When HfO₂(110) (Fm3̄m) covered by BiInO₃(010) (Pna2₁) is calculated with r²SCAN+rVV10 with HSE06 band edges (remark: this method missed its lab check), the conduction band offset of the film with respect to the substrate is -1.39 eV. When BiInO₃(110) (Pna2₁) covered by MgS(100) (Fm3̄m) is calculated with r²SCAN+rVV10 with HSE06 band edges (remark: this method missed its lab check), the conduction band offset of the film with respect to the substrate is 0.79 eV. We ran r²SCAN+rVV10 with HSE06 band edges on BiInO₃(100) (Pna2₁) covered by Si₃Ge(210) (P4̄m2) [diamond structure (310)] (remark: this method missed its lab check) and found that its conduction band offset of the film with respect to the substrate is -0.38 eV. We ran r²SCAN+rVV10 with HSE06 band edges on DyCl₃(010) (Cmcm) covered by PbF₂(111) (Fm3̄m) (remark: 4f levels left out; this method missed its lab check) and found that its conduction band offset of the film with respect to the substrate is 0.89 eV. When AlInAs₂(001) (P4̄m2) [zincblende (100)] covered by PbS(100) (Fm3̄m) is calculated with r²SCAN+rVV10 with HSE06 band edges (remark: this method missed its lab check), the conduction band offset of the film with respect to the substrate is -0.99 eV. We ran r²SCAN+rVV10 with HSE06 band edges on Pbca ZnSb(100) on Pnma Sb2Se3(101) (remark: this method missed its lab check) and found that its conduction band offset of the film with respect to the substrate is 0.28 eV. We ran r²SCAN+rVV10 with HSE06 band edges on CaMg₂Bi₂(0001) (P3̄m1) covered by BP(110) (F4̄3m) (remark: this method missed its lab check) and found that its conduction band offset of the film with respect to the substrate is 0.10 eV. We ran r²SCAN+rVV10 with HSE06 band edges on GeTe(112̄0) (R3m) covered by CdCl₂(0001) (R3̄m) (remark: this method missed its lab check) and found that its conduction band offset of the film with respect to the substrate is 0.05 eV. We ran r²SCAN+rVV10 with HSE06 band edges on BaMg₂P₂(0001) (P3̄m1) covered by BiVO₄(010) (Pbcn) (remark: this method missed its lab check) and found that its conduction band offset of the film with respect to the substrate is -1.15 eV. When SrF₂(111) (Fm3̄m) covered by Ge₄As₂Te₇(0001) (R3̄m) is calculated with r²SCAN+rVV10 with HSE06 band edges (remark: this method missed its lab check), the conduction band offset of the film with respect to the substrate is -4.09 eV. We ran r²SCAN+rVV10 with HSE06 band edges on SrBi₂Ta₂O₉(100) (Cmc2₁) covered by CsPbCl₃(100) (Pm3̄m) (remark: this method missed its lab check) and found that its conduction band offset of the film with respect to the substrate is 0.04 eV. When Ca₄Sb₂O(001) (I4/mmm) covered by CsPbF₃(100) (Pm3̄m) is calculated with r²SCAN+rVV10 with HSE06 band edges (remark: this method missed its lab check), the conduction band offset of the film with respect to the substrate is -1.44 eV. We ran r²SCAN+rVV10 with HSE06 band edges on Y₃Al₅O₁₂(110) (Ia3̄d) covered by LaYO₃(100) (Pnma) (remark: this method missed its lab check) and found that its conduction band offset of the film with respect to the substrate is 0.60 eV. We ran r²SCAN+rVV10 with HSE06 band edges on R-3m KBiS2(11-20) on P212121 Ag2SiO3(001) (remark: this method missed its lab check) and found that its conduction band offset of the film with respect to the substrate is -0.68 eV. We ran r²SCAN+rVV10 with HSE06 band edges on PbS(100) (Fm3̄m) covered by AlP(110) (F4̄3m) (remark: this method missed its lab check) and found that its conduction band offset of the film with respect to the substrate is 1.40 eV. When Bi₂O₂Te(101) (I4/mmm) covered by SiO₂(110) (I4̄2d) is calculated with r²SCAN+rVV10 with HSE06 band edges, the conduction band offset of the film with respect to the substrate is 3.96 eV. When PbS(110) (Fm3̄m) covered by CaTiO₃(100) (Pnma) is calculated with r²SCAN+rVV10 with HSE06 band edges (remark: this method missed its lab check), the conduction band offset of the film with respect to the substrate is 0.53 eV. When InS(010) (Pnnm) covered by BiI₃(0001) (R3̄) is calculated with r²SCAN+rVV10 with HSE06 band edges, the conduction band offset of the film with respect to the substrate is -0.12 eV. We ran r²SCAN+rVV10 with HSE06 band edges on Ga₂AsP(112) (P4̄m2) [zincblende (110)] covered by BiAlO₃(112̄0) (R3c) (remark: this method missed its lab check) and found that its conduction band offset of the film with respect to the substrate is -0.56 eV. When GeSb₂Te₄(0001) (R3̄m) covered by ZnS(0001)A (P6₃mc) [4H polytype] is calculated with r²SCAN+rVV10 with HSE06 band edges (remark: this method missed its lab check), the conduction band offset of the film with respect to the substrate is 1.38 eV. When PbS(110) (Fm3̄m) covered by La₂O₃(110) (Ia3̄) is calculated with r²SCAN+rVV10 with HSE06 band edges (remark: this method missed its lab check), the conduction band offset of the film with respect to the substrate is 2.35 eV. When Pnma CaZrO3(010) on P4/nmm BiOI(001) is calculated with r²SCAN+rVV10 with HSE06 band edges (remark: this method missed its lab check), the conduction band offset of the film with respect to the substrate is 4.29 eV. We ran r²SCAN+rVV10 with HSE06 band edges on Bi₂O₂Te(112) (I4/mmm) covered by BaGeO₃(001) (P2₁2₁2₁) and found that its conduction band offset of the film with respect to the substrate is 1.95 eV. When SiGe(110) (F4̄3m) covered by ZnSnP₂(110) (I4̄2d) is calculated with hybrid DFT (HSE06) (remark: not checked against measurements), the conduction band offset of the film with respect to the substrate is 0.11 eV.